Computed values

When Al3Sc [Pm-3m] (L12 structure, in shear on (110) along [001], other stresses relaxed) is calculated with DFT-r2SCAN, the separation of the aluminum–scandium neighbours most extended by the load when sheared to 17.5% strain is 3.106 Å and the separation of the aluminum–scandium neighbours most extended by the load when sheared to 21% strain is 3.157 Å.